Within HSE06-D3(BJ)//r2SCAN+rVV10, the etch reaction AlF3(s) + 2 H(Me2amd)(g) → AlF(Me2amd)2(g) + 2 HF(g) (Me2amd = N,N'-dimethylacetamidinate) of bulk AlF3 in R-3c (remark: only r2SCAN+rVV10 has a lab check's verdict) is found to have an overall reaction energy, normalized per atom removed of 3.20 eV.
Within RPBE on r2SCAN geometries, Mo on Ta's site in amorphous Ta36Si14N50 (mean over sites) (remark: not checked against measurements; a learned potential made the glass; only 1 site gave a value; sites were chosen for an easy hop of the host's atom) is found to have a binding energy to a neighboring Ta vacancy (positive = attractive) of -0.76 eV.
a Ge dangling bond (backed by three Ge) near the interface of GeO2 on Ge(001) (0.9 Å into the Ge from interface 1, total charge -1, reaction: Ge-H + H in a bond of the channel → bare Ge + H2) was studied in r2SCAN + harmonic transition-state theory (remark: one path at one site in one model; the bonds that change differ from those named; only H's modes are counted; no tunnelling; not checked against measurements), where its hydrogen/deuterium rate ratio of the forward reaction at 125 °C equals 2.7, its hydrogen/deuterium rate ratio of the forward reaction at 400 °C equals 1.9, its ratio of reverse rate constants for H and D, kr(H)/kr(D), at 125 °C equals 3.3 and its ratio of reverse rate constants for H and D, kr(H)/kr(D), at 400 °C equals 2.5.
A surface Si atom (bonded to 4 Ni and Si, and to W of the adsorbate; 0.1 Å above the adsorbate-free surface's top heavy atom) beside reacted WF6 (split into F5W (on Si) and F (on Si)) on bare, unpassivated NiSi(010) (space group No. 62, Pnma setting, b shortest) (surface coverage 0.89 nm⁻²) was studied in r2SCAN on r2SCAN+rVV10 geometries (remark: the thin slab distorts; the surface is metastable, as it has a lower form; other products may be lower), where its ground-state partial charge on Si from Bader analysis equals 0.40 e and its final-state Bader charge of Si, including the core-hole charge equals -0.50 e.
Within ωB97M(2)//PBE0-D3(BJ), gaseous [VBr4]2 (remark: a ground state's spin is unsure) is found to have an E(BS singlet) − E(triplet) of 0.1 kJ/mol.
Within DFT-HSE06, Hᵢ in Si₂N₂O in Cmc2₁ (spin state with total moment 1 μB for defect charge 0 and 0 μB for defect charge -1) (remark: one charge is never the lowest (negative U)) is found to have a (0/−) level relative to the valence band maximum of 3.21 eV and a (0/−) level's depth below the conduction band minimum of 3.39 eV.
Interstitial H (charge 0; as H on metal; nearest metals Zn at 1.8 Å, Zn at 2.0 Å, In at 2.4 Å, Zn at 2.6 Å and In at 3.0 Å) in amorphous In-Ga-Zn oxide (In:Ga:Zn = 1:1:4) was studied in LAK on r2SCAN geometries (remark: not checked against measurements; a learned potential made the glass; the structure isn't a minimum in HSE06; this form is never the stable one in HSE06), where its RMS field spread σB of the whole In, Ga and H EPR hyperfine pattern about its center of gravity equals 12.1 mT, its overall ESR hyperfine broadening from In, Ga and H nuclei (standard deviation σ, single dominant nucleus excluded) equals 6.8 mT and its PR_spin (fraction of cell, ≈160 atoms) equals 0.054.
Within HSE06 on r2SCAN geometries, an O atom (bonded to 2 In and 1 Zn; 3.88 Å from the defect) at interstitial H (charge +1; as a hydroxyl; nearest metals Zn at 2.3 Å, Zn at 2.4 Å, In at 2.7 Å, In at 2.8 Å and Ga at 2.9 Å) in a-InGaZnO (In:Ga:Zn = 4:2:3) (remark: such values missed their lab check; a learned potential made the glass; the structure isn't a minimum in HSE06; includes a lasting rearrangement of the glass) is found to have a ¹⁷O QCC (C_Q) of 6.14 MHz.
Within DFT-r2SCAN, Y-doped m-ZrO₂ (P21/c), 12.5 cat% Y, with 3.12% compensating O vacancies (unstressed, disorder represented by a single Zr₂₈Y₄O₆₂ quasirandom cell) is found to have a mean strain-clamped static permittivity, electronic plus ionic of 19.8, an average high-frequency dielectric constant ε∞ of 4.68, a lowest principal clamped static permittivity ε^S of 17.1, an intermediate principal static dielectric constant at constant strain of 20.3 and a highest principal static relative permittivity at constant strain of 21.9.
Within r2SCAN+rVV10, hydroxylated monoclinic HfO2(001), with 7.6 bridging OH per nm², after adsorbing 3.8 HF per nm² (1.05 nm² cell) is found to have a mean Bader charge of added H bonded to 1 O of 0.62 e and a mean H-O bond length for added H bonded to 1 O of 0.964 Å.
Au on Si's site next to In on Si's site in diamond cubic Si in Fd-3m (net spin 2 μB at charge 0 and 1 μB at charge -1) was studied in HISS + one-dimensional multiphonon theory with HSE06 coupling (remark: the spin is unsure; from an extrapolated curve; other routes probably dominate; such values missed their lab check badly, and real capture can be far faster), where its σn (direct multiphonon, 300 K, q = 0) equals 2.6e-21 cm².
CH₃N(C)CHCN(CH)CH₃* + O* -> CH₃N(C)CHCN(C)CH₃* + OH* on Co (0001) was studied in RPBE//rev-vdW-DF2, where its E_act vs. separately adsorbed reactants equals 1.19 eV.
the reaction Ir(acac)3* → Ir(acac)2* + acac* on Ir(111) precovered with 3.7 NH per nm² (1.61 nm² cell, acac: acetylacetonate) was studied in harmonic transition-state theory on RPBE//rev-vdW-DF2 (remark: the search may have missed a lower arrangement of the layer; may be too fast, as any rise to the separated fragments isn't counted), where its base-10 logarithm of the reaction probability per incident gas molecule at 300 °C, if not blocked by the layer equals -49.2.
The reaction O-H* + SiH3(NiPr2) → O-SiH3* + HNiPr2 (first ligand exchange) on OH-covered wurtzite ZnO(0001) with 5.6 bridging OH groups per nm² (cell cross-section 1.08 nm² parallel to the surface) was studied in r2SCAN+rVV10 (remark: the polar slab has an unscreened field), where its ZPE(TS) − ZPE(separated reactants) equals -0.02 eV and its change in the reaction energy on including ZPE, for separated reactants going to separated products equals 0.07 eV.
InGaZnO4 (R3m) with Ta on 25% of the Ga sites (3.1×10²¹ cm⁻³) (crystal with Ga and Zn in separate layers, periodic array of neutral dopants, at the undoped r2SCAN lattice, no spin-orbit coupling) was studied in DFT-r2SCAN (remark: not checked against measurements; dopant states pin the Fermi level, so the carrier count is an estimate), where its Fermi level position above the conduction band edge of the undoped host in the rigid-band approximation (RBA) at the same electron count equals 2.204 eV and its rigid-band DOS at EF of the host at the same n-type carrier concentration equals 3.9e+21 per eV per cm³.
C in Fd3̄m (under uniaxial compression along [111], all other stress components relaxed) was studied in DFT-r2SCAN, where its d(C–C) of the most stretched bond at a compressive strain of 28.5% equals 1.583 Å, its d(C–C) of the most stretched bond at a compressive strain of 29% equals 1.593 Å and its d(C–C) of the most stretched bond at a compressive strain of 30% equals 1.630 Å.
Within r2SCAN+rVV10, Ba-doped m-HfO₂ (P21/c), 9.38 cat% Ba, with 4.69% compensating O vacancies (unstressed, disorder represented by a single Hf₂₉Ba₃O₆₁ quasirandom cell) (remark: not checked against measurements) is found to have a pseudocubic short-axis length of 5.109 Å, a middle pseudocubic lattice parameter of 5.233 Å and a longest cell edge in the pseudocubic setting of 5.322 Å.
interstitial hydrogen near the interface between amorphous SiO₂ and the underlying amorphous InGaZnO₄ (6.0 Å deep in the amorphous SiO₂ measured from interface #2, number of bonds: 1 to O for charge +1 e, 1 to Si for charge -1 e) was studied in DFT-HSE06 (remark: one site in one model; its depth differs with its charge), where its net spin moment of the cell at charge +1 equals 0.00 μB, its closest-neighbor bond length of the H atom, to O, charge state +1 equals 0.973 Å and its IAO charge of the H atom, charge state +1 equals 0.40 e.
Within HISS, O_N in beta-Si₃N₄ (N site with 3 Si ligands, mean bond length 1.73 Å, net spin moment 0 μB when the charge is +1 and 1 μB when it is 0) (remark: one charge is never the lowest (negative U); one vibration describes it poorly; from an extrapolated curve; such barriers missed their lab check, and real ones can be far lower) is found to have a classical activation energy for electron capture at charge +1, from the CC diagram of 0.34 eV, a ΔEb for e⁻ capture (Marcus), initial charge state +1 of 0.09 eV and an Eb (Marcus), hole capture, q = 0 of 0.25 eV.
Within r2SCAN with HSE06 band edges + a polaron self-interaction correction, Cl_O in ζ-Nb₂O₅ (site 8f (2 × Nb, mean bond length 1.94 Å)) (remark: the host's gap is unsure; this method missed its lab check) is found to have a (+/0) level relative to the valence band maximum of 3.50 eV and a (+/0) level's depth below the conduction band minimum of 0.56 eV.
Within harmonic transition-state theory on rev-vdW-DF2, N(CH₃)₂* → CH₃NCH₂* + H* on Al/Ni-terminated NiAl(110) (remark: this method missed its lab check on barriers) is found to have a log₁₀ of the forward rate constant kf (s⁻¹) at 200 °C of 5.2, a log₁₀ of the forward rate constant kf (s⁻¹) at 300 °C of 6.5, a log₁₀ of the forward rate constant kf (s⁻¹) at 400 °C of 7.4 and a log10 of the reverse reaction rate per site in s⁻¹ at unit coverages and 300 °C of 7.4.
Within LC-ωPBE-D3(BJ)/SMD//B3LYP-D4 with no outer waters, the aqueous equilibrium [Bi(H2O)8]³⁺ + C2H4O7P2⁴⁻ ⇌ [Bi(C2H5O7P2)(OH)(H2O)4]⁻ + 3 H2O (ligand, in any protonation state: 1-hydroxyethane-1,1-diphosphonate) (remark: the same calculation in ωB97M-V/SMD missed its lab check; the method's mean absolute error on like measurements is 8.8 log units) is found to have a decadic logarithm of the complexation constant at 25 °C of 46.9.
Cl interstitial in amorphous In-Zn-O (In:Zn = 1:2) (at a site where it rests at charge -1 as a chloride ion, with Cl bonded to Zn at 2.26 Å, Zn at 2.63 Å, Zn at 2.83 Å, In at 2.87 Å, Fermi level at the conduction band minimum, against ½Cl2) was studied in DFT-HSE06 (remark: a learned potential made the glass; not checked against measurements; one site in one model), where its defect formation energy E^f[X^q] for q = -1 equals -0.39 eV.
the reaction Ti(CH3CH(CH2)CH3)I3* → Ti(CH3C(CH2)CH3)I3* + H* on Al-terminated γ-TiAl(110) was studied in optB88-vdW//rev-vdW-DF2 (remark: this method puts whole depositions too far uphill), where its reaction energy at infinite separation of the adsorbed species equals 0.17 eV.
Within rev-vdW-DF2, SiIOC(CH₃)(CHC(CH₃)(O)) on the Co/Si-terminated CoSi₂(110) surface is found to have a d(C_ads–Co_surf), shortest of 2.10 Å, a d(O_ads–Si_surf), shortest of 1.72 Å, a d(C_ads–Si_surf), shortest of 1.94 Å, a d(Si_ads–Co_surf), shortest of 2.17 Å, a d_min(Si_ads-Si_surf) of 2.42 Å and a longest intra-adsorbate C-C bond length of 1.51 Å.
Within rev-vdW-DF2, the surface reaction CH₃CNHCH₂* → CH₃CNCH₂* + H* on the Ni-terminated δ-Ni₂Si(100) surface (axes b < a < c) (remark: not checked against measurements) is found to have a reaction energy at infinite separation of the adsorbed species of 0.27 eV.
Within ωB97M-V//PBE0-D3(BJ), the gas-phase reaction Hf(NMe2)3(OiPr) → Hf(NMe2)3(OH) + propene (remark: not checked against measurements) is found to have a ΔH^‡(298 K), single step of 270.1 kJ/mol, a ΔG‡ (298 K, 1 bar), one step of 269 kJ/mol, a ΔG‡ (500 K, 1 bar), one step of 269 kJ/mol and a ΔG‡ (700 K, 1 bar), one step of 267 kJ/mol.
Within r2SCAN+rVV10, the 180° domain wall parallel to (112̄0) in GaN (wurtzite, P6_3mc) (armchair polarity-inversion boundary at -2% biaxial strain across the c axis) is found to have a mean Ga bond length inside a domain of 1.924 Å, a Ga mean bond length (domain wall) of 1.917 Å and a ⟨d(Ga)⟩, saddle point of wall motion of 1.912 Å.
Within HSE06 on r2SCAN geometries, a Zn atom (neighbours O at 1.89, 1.89 and 1.93 Å; H at 1.86 Å; nearest metal Zn at 2.86 Å; 1.86 Å from the defect) at interstitial H (charge 0; as H on metal; nearest metals Zn at 1.7 Å, Zn at 1.9 Å, Zn at 2.7 Å, In at 2.8 Å and Zn at 2.8 Å) in a-InGaZnO (In:Ga:Zn = 1:3:2) (remark: a learned potential made the glass; the isotropic part lacks core polarization; this form is never the stable one in HSE06) is found to have a ⁶⁷Zn Fermi contact coupling constant of -40.8 MHz, a ⁶⁷Zn hyperfine principal value (smallest in magnitude) of -30.3 MHz, a principal ⁶⁷Zn HFCC (middle in magnitude) of -41.6 MHz and a largest-magnitude ⁶⁷Zn A-tensor principal component of -50.5 MHz.
an additional rhodium atom in the amorphous Si₃N₄ matrix (charge state q = 0, lowest-energy site per supercell, averaged over supercells) was studied in PBEsol on r2SCAN geometries (remark: not checked against measurements; a learned potential made the glass; the guest binds to a flaw of the glass in some cells), where its solution energy relative to bulk Rh equals 1.80 eV and its E_sol (ref. free Rh atom) equals -4.87 eV.
L11 PtCu in R-3m was studied in DFT-HSE06 (remark: not checked against measurements), where its (ρ₀λ)_a, constant mean free path equals 6.85 ×10⁻¹⁶ Ω m², its product of bulk resistivity and electron mean free path for current along c, with constant mean free path equals 15.7 ×10⁻¹⁶ Ω m² and its orientation-averaged ρ₀λ figure of merit in the constant-mean-free-path approximation equals 8.43 ×10⁻¹⁶ Ω m².
Al-doped rutile TiO₂ with 2 Al replacing Ti and 2 interstitial H per 8 formula units (stress-free P1 phase, most stable arrangement tested, ideal rutile frame with a ≤ b, single-domain state at fixed strain and 0 K) was studied in r2SCAN+rVV10 with PBEsol's Born charges and ε∞ (remark: this method missed its lab check; undoped rutile TiO2 comes out much too soft), where its dielectric constant along c between fields of ±1 MV/cm equals 69.9, its field-induced polarization at 1 MV/cm along c (stiffer field polarity) equals 5.98 μC cm⁻², its stored energy density at 1 MV/cm along c (stiffer field polarity) equals 2.92 J/cm³, its electric polarisation induced by a 1 MV/cm field in the more polarisable sense of the c axis equals 6.22 μC cm⁻² and its volumetric energy density stored on charging to 1 MV/cm along c with the softer bias polarity equals 3.09 J/cm³.